{"compound": "MnCr", "space_group": "#221", "method": "r2SCAN meta-GGA", "mean atoms-in-molecules (AIM) charge on Cr [e]": 0.15, "mean atoms-in-molecules (AIM) charge on Mn [e]": -0.15}
{"compound": "Rh2Rb5O6", "space_group": "#15", "method": "r2SCAN meta-GGA", "average QTAIM atomic volume of Rb [Å3]": 26.7, "average QTAIM atomic volume of Rh [Å3]": 18.5, "average QTAIM atomic volume of O [Å3]": 16.7}
{"compound": "Rh6Ge2Si", "space_group": "#189", "method": "r2SCAN meta-GGA", "average QTAIM atomic volume of Rh [Å3]": 15.5, "average QTAIM atomic volume of Ge [Å3]": 12.2, "average QTAIM atomic volume of Si [Å3]": 9.0}
{"compound": "Ca3SbAs", "space_group": "#64", "system": "121Sb Mössbauer spectrum", "method": "r2SCAN+rVV10", "Sb Mössbauer shift δ (w.r.t. InSb) [mm/s]": 1.41, "quadrupole coupling eQV_zz at the Sb site [mm/s]": 2.97, "electric field gradient (EFG) V_zz at antimony nuclei [×10²¹ V/m²]": -6.76, "EFG asymmetry parameter η at the Sb site": 0.68}
{"compound": "EuCsSiS4", "space_group": "#19", "method": "HSE06 hybrid DFT", "calculated direct band gap [eV]": 1.10}
{"compound": "BaCoZnGa2", "space_group": "P4/mmm", "method": "r2SCAN meta-GGA", "Ba 5p orbital occupancy per atom": 5.9, "E_F-referenced center of mass of the occupied Ba 5p partial DOS [eV]": -13.78, "Co 3d orbital occupancy per atom": 8.0, "E_F-referenced center of mass of the occupied Co 3d partial DOS [eV]": -2.08, "Zn 3d orbital occupancy per atom": 10, "E_F-referenced center of mass of the occupied Zn 3d partial DOS [eV]": -7.32}
{"compound": "vanadium(II) phosphate", "space_group": "#14", "method": "r2SCAN+U", "shear modulus μ [GPa]": 30.5, "Young's modulus (Y) [GPa]": 79.3, "Poisson ratio": 0.30, "density [g cm⁻³]": 3.40, "bulk modulus of elasticity [GPa]": 47.4, "elastic anisotropy index Aᵁ": 2.5}
{"compound": "PuTl2Br2Cl4", "space_group": "#12", "method": "r2SCAN+U", "closest Pu–Cl contact distance [Å]": 2.60, "closest Pu–Br contact distance [Å]": 2.77, "closest Tl–Cl contact distance [Å]": 3.26}
{"compound": "GaZrSc", "space_group": "#107", "method": "r2SCAN meta-GGA", "imaginary part of the dielectric constant due to interband transitions at 3 eV": 16, "imaginary part of the dielectric constant due to interband transitions at 5 eV": 8.3}
{"compound": "In2Ag9Ca3", "space_group": "#71", "method": "r2SCAN meta-GGA", "spectral extent of optical hyperbolicity [eV]": 0.00, "mean interband ε″ (800–2500 nm)": 54}
{"compound": "PbPdB2O6", "space_group": "#148", "method": "HSE06 hybrid DFT", "calculated direct band gap [eV]": 2.78, "calculated E_g (with SOC) [eV]": 2.67, "calculated minimum direct band gap with spin-orbit coupling [eV]": 2.76}
{"compound": "La4Pd5Cu2", "space_group": "P2/m", "method": "r2SCAN meta-GGA", "σ_abs/V for a small spherical nanoparticle in water at λ = 400–700 nm [μm²/μm³]": 16, "σ_abs/V for a small spherical nanoparticle in water at λ = 700–1350 nm [μm²/μm³]": 7.3}